{"formula": "fcc Co(100) deposited on MgCN₂(011̄2)", "xc": "r2SCAN+rVV10", "remark": "this method failed a lab check: work of separation", "work of separation [J/m²]": 0.79}
{"formula": "Fd-3m MgAl2O4(110) on Im-3m Ta(110)", "xc": "r2SCAN+rVV10", "remark": "this method missed its lab check", "static permittivity of the film's bulk crystal along the normal": 7.88, "electronic permittivity of the film's bulk crystal along the normal": 2.94}
{"formula": "TiAl(101) deposited on PtF₄(100)", "xc": "r2SCAN+rVV10", "shortest distance across [Å]": 1.76, "interface dipole [eV]": -5.72}
{"formula": "Cmcm ScGe(111) on P63/mmc Ti3Al(20-21)", "xc": "r2SCAN+rVV10", "work of separation [J/m²]": 3.15, "shortest distance across [Å]": 2.72, "contact potential [eV]": -0.09}
{"formula": "rhombohedral MoS₂(0001) deposited on InF₃(011̄2)", "xc": "r2SCAN+rVV10", "work of separation [J/m²]": 0.30, "shortest distance across [Å]": 2.89, "interface dipole [eV]": -0.25}
{"formula": "PtTe₂(0001) deposited on AlN(0001)A", "xc": "r2SCAN+rVV10", "remark": "this method failed a lab check: work of separation", "work of separation [J/m²]": 0.93}
{"formula": "P21/c As2Se3(010) on F-43m GaSb(110)", "xc": "r2SCAN+rVV10 with HSE06 band edges", "valence offset (film less substrate) [eV]": -1.12, "conduction offset (film less substrate) [eV]": 0.23}
{"formula": "ZnGeAs₂(101)/MgSiAs₂(101), fit 2", "xc": "r2SCAN+rVV10", "remark": "not checked against measurements", "valence offset (film less substrate) [eV]": 0.65, "conduction offset (film less substrate) [eV]": -0.20}
{"formula": "Cu(111) deposited on C40-structured NbSi₂(112̄1)", "xc": "r2SCAN+rVV10", "work of separation [J/m²]": 3.16, "work of adhesion (at most twice the metal's surface energy) [J/m²]": 3.16, "contact angle [degrees]": 45, "spacing [Å]": 1.85}
{"formula": "Ag(111) on Ga2O3(01−12) (corundum structure)", "xc": "r2SCAN+rVV10", "spacing [Å]": 2.20}
{"formula": "GdSi₂/Si(100) metal-semiconductor junction, with B segregation", "xc": "r²SCAN", "interface energy [J/m²]": 0.80}
{"formula": "β-AlIn₀.₅Ga₀.₅O₃/β-Al₀.₅Ga₁.₅O₃ heterojunction (substrate: β-Ga₂O₃(2̄01))", "xc": "a dielectric-dependent hybrid + spin-orbit coupling", "remark": "this method failed a lab check: barrier for holes", "hole barrier from the first layer into the second [eV]": 0.237}
{"formula": "ZrN/4H-SiC(0001̄) metal-semiconductor junction", "xc": "r²SCAN", "interface energy [J/m²]": 1.08}
{"formula": "C2/c V2Se9(110) on F-43m ZnS(110)", "xc": "r2SCAN+rVV10", "work of separation [J/m²]": 0.30, "shortest distance across [Å]": 2.45, "interface dipole [eV]": -0.36}
{"formula": "NiAl(110) deposited on NbRu(111)", "xc": "r2SCAN+rVV10", "work of separation [J/m²]": 4.20, "shortest distance across [Å]": 2.42, "contact potential [eV]": 0.49}
{"formula": "IrO₂(101) deposited on IrF₃(112̄0)", "xc": "r2SCAN+rVV10", "remark": "this method failed a lab check: work of separation", "work of separation [J/m²]": 3.10}
{"formula": "Mo₂N(100) deposited on Li₃P(101̄0)", "xc": "r2SCAN+rVV10 with HSE06 band edges", "remark": "this method failed a lab check: a barrier's change between two metals on one substrate", "electron barrier [eV]": -0.27, "hole barrier [eV]": 1.56}
{"formula": "triclinic HfZrO₄(001) deposited on Cu(100)", "xc": "r2SCAN+rVV10", "remark": "this method missed its lab check", "electronic permittivity of the film along the normal": 4.52}
{"formula": "La₂Zr₂O₇(110)/cubic CdSe(110)", "xc": "r2SCAN+rVV10 with HSE06 band edges", "valence offset (film less substrate) [eV]": -1.45, "conduction offset (film less substrate) [eV]": 2.71}
{"formula": "AgAlSe₂(101) deposited on YInO₃(101̄0)", "xc": "r2SCAN+rVV10", "work of separation [J/m²]": 1.00, "shortest distance across [Å]": 1.74, "interface dipole [eV]": 1.81}
{"formula": "Ca₂Si(011)/BaCu₄S₃(010)", "xc": "r2SCAN+rVV10 with HSE06 band edges", "valence offset (film less substrate) [eV]": 0.67, "conduction offset (film less substrate) [eV]": 0.48}
{"formula": "Cu(111) on BP(110) (zinc blende structure)", "xc": "r2SCAN+rVV10 with HSE06 band edges", "electron barrier [eV]": 1.31}
{"formula": "Al₃Sc(111) deposited on Al₂O₃(0001) (corundum type)", "xc": "r2SCAN+rVV10", "spacing [Å]": 2.21}
{"formula": "Os(0001) deposited on MnP-structured IrSi(010)", "xc": "r2SCAN+rVV10", "work of separation [J/m²]": 4.51, "work of adhesion (at most twice the metal's surface energy) [J/m²]": 4.51, "contact angle [degrees]": 76, "spacing [Å]": 2.04}
{"formula": "P-6m2 TaN(10-11) on Cc Cu2GeSe3(010)", "xc": "r2SCAN+rVV10", "remark": "this method failed a lab check: work of separation", "work of separation [J/m²]": 3.10}
{"formula": "Ta₂C(011̄1) deposited on AgAlO₂(101̄0)", "xc": "r2SCAN+rVV10", "shortest distance across [Å]": 2.13, "interface dipole [eV]": 0.35}
{"formula": "Al₀.₈₁₂₅Ga₀.₁₈₇₅N/GaN heterojunction (substrate: GaN(0001))", "xc": "HSE06 + spin-orbit coupling", "electron barrier from the first layer into the second [eV]": -1.020, "calculated first layer's gap [eV]": 4.669, "calculated second layer's gap [eV]": 3.223}
{"formula": "amorphous HfO₂/Re₃Ga interface", "xc": "r²SCAN", "remark": "a learned potential made the glass", "work function of the parted electrode [eV]": 4.461, "unrelaxed work of separation [J/m²]": 1.482}
{"formula": "PtSi(100) deposited on KAs(001)", "xc": "r2SCAN+rVV10 with HSE06 band edges", "remark": "this method failed a lab check: a barrier's change between two metals on one substrate", "electron barrier [eV]": 0.97, "hole barrier [eV]": 0.37}
{"formula": "AlP(110) deposited on CuCl(110)", "xc": "r2SCAN+rVV10", "work of separation [J/m²]": 1.33, "shortest distance across [Å]": 2.16, "interface dipole [eV]": 0.48}
{"formula": "LaSb(100) deposited on BAs(110)", "xc": "r2SCAN+rVV10", "remark": "this method failed a lab check: work of separation", "work of separation [J/m²]": 0.85}
{"formula": "Sn(100) deposited on rhombohedral perovskite-structured LaAlO₃(112̄0)", "xc": "r2SCAN+rVV10", "remark": "this method failed a lab check: a work of adhesion's change between two substrates", "work of separation [J/m²]": 0.79, "work of adhesion (at most twice the metal's surface energy) [J/m²]": 0.79, "contact angle [degrees]": 71}